First-principles data

[DFT (PBE)] SnGe (P63/mmc) (remark: without LO-TO splitting): highest Γ-point phonon frequency = 132 cm-1
[DFT-LDA] InAl5As6 (P3m1), +3.6% shear strain between [1-100] and [11-20]: orientationally averaged effective hole mass (harmonic average) = 0.216 m_0